crystal	space group	method	range-separation parameter [Å⁻¹]
SrGa₂O₄	P2₁/c	a fit to the RPA's screening (on r²SCAN's bands)	1.35
Ag₂BeGeSe₄	I-4	a fit to the RPA's screening (on r²SCAN's bands)	1.22
AgZn₃InS₅	P2₁	a fit to the RPA's screening (on r²SCAN's bands)	1.25
Rb₂Pb₂Se₃	P2₁/c	a fit to the RPA's screening (on r²SCAN's bands)	1.12
Cd₃ZnO₄	Pmn2₁	a fit to the RPA's screening (on r²SCAN's bands)	1.27
KAlSiO₄	P31c	a fit to the RPA's screening (on r²SCAN's bands)	1.38
triclinic CaGe₂O₅	-	a fit to the RPA's screening (on r²SCAN's bands)	1.44
BeCdGe2P4	I-4	a fit to the RPA's screening (on r²SCAN's bands)	1.25
defect chalcopyrite ZnGa2Te4	I-4	a fit to the RPA's screening (on r²SCAN's bands)	1.16
AgHg₂GaS₄	I-42m	a fit to the RPA's screening (on r²SCAN's bands)	1.23
ZnAl₂O₄ spinel	Fd-3m	a fit to the RPA's screening (on r²SCAN's bands)	1.49
Mg₃CdSe₄	P-43m	a fit to the RPA's screening (on r²SCAN's bands)	1.15
pyrochlore Lu₂Sn₂O₇	-	a fit to the RPA's screening (on r²SCAN's bands)	1.45
TiBr₄	P2₁/c	a fit to the RPA's screening (on r²SCAN's bands)	1.17
KAlSb₄	Pnma	a fit to the RPA's screening (on r²SCAN's bands)	1.12
CdAs₂	I4₁22	a fit to the RPA's screening (on r²SCAN's bands)	1.21